amorphous In-Ga-Zn oxide (In:Ga:Zn = 1:4:1), Ga atom (bonded to 4 O; 3.18 Å from the defect) at an O vacancy holding one H (charge +1; as H on metal; the missing O was bonded to 1 In and 3 Ga; nearest metals Ga at 1.9 Å, Ga at 2.1 Å, Ga at 2.5 Å, In at 2.5 Å and Ga at 3.2 Å) / HSE06 on r2SCAN geometries (remark: such values missed their lab check; a learned potential made the glass) / ⁷¹Ga NMR quadrupolar coupling parameter C_Q: 16.1 MHz
amorphous indium-gallium oxide (1:5 In:Ga), Ga atom (bonded to 4 O at 1.84 to 1.87 Å), defect-free, melt-quenched sample 6 / DFT-r2SCAN (remark: such values missed their lab check; a learned potential made the glass) / ⁷¹Ga NMR quadrupolar coupling parameter C_Q: -17.1 MHz / quadrupolar asymmetry: 0.82